Calculated properties

| crystal | system | method | remark | result |
|---|---|---|---|---|
| structurally rearranged NH2- and NH-functionalized amorphous Si3N4 that has adsorbed 1.7 HCl molecules per square nanometer | 1.16 nm² cell | r²SCAN+rVV10 | a rebuilt layer, which a real surface needn't reach; from a provisional projection; one patch of a glass that a learned potential made | back-bond strength as mean ICOHP before modification, N–Si bonds that stay intact at surface N bonding to 1 added H -8.10 eV; avg. ICOHP (N–Si back bonds, intact), after modification, surface N bound to 1 added H -8.38 eV |
| hydroxylated monoclinic ZrO2(-111) with 4.5 bridging OH/nm² | reaction O-Zr(C5H5)(NMe2)2* → O-Zr(C5H5)(NMeCH2)* + HNMe2 (hydrogen transfer between ligands; following O-H* + ZrCp(NMe2)3 → O-Zr(C5H5)(NMe2)2* + HNMe2; the grafted Zr is bonded to two O of the surface), 1.33 nm² cell | r²SCAN+rVV10 | - | zero-point correction to the activation barrier -0.13 eV; ZPE(separated products) − ZPE(initial state) -0.10 eV |